First-principles data

interstitial hydrogen in amorphous InGaZnO₄ quenched at 270 K/ps, mean over sites by r2SCAN + transition-state theory (remark: a learned potential made the glass; not checked against measurements) => common logarithm of the proton jump frequency in s⁻¹ from one O to another over the lowest barrier, charge state +1, at 100 °C 5.0, common logarithm of the proton jump frequency in s⁻¹ from one O to another over the lowest barrier, charge state +1, at 250 °C 7.3, common logarithm of the proton jump frequency in s⁻¹ from one O to another over the lowest barrier, charge state +1, at 400 °C 8.6
interstitial H₂ molecule in amorphous In-Ga-Zn oxide (In:Ga:Zn = 3:1:1), mean over sites beside voids by HSE06 + transition-state theory with r2SCAN prefactors (remark: a learned potential made the glass; not checked against measurements) => log10 k, k in s⁻¹, for the lowest-barrier conversion H₂ → one H on metal + one hydroxyl, charge state 0, 100 °C 5.6, log10 k, k in s⁻¹, for the lowest-barrier conversion H₂ → one H on metal + one hydroxyl, charge state 0, 250 °C 7.5, log10 k, k in s⁻¹, for the lowest-barrier conversion H₂ → one H on metal + one hydroxyl, charge state 0, 400 °C 8.5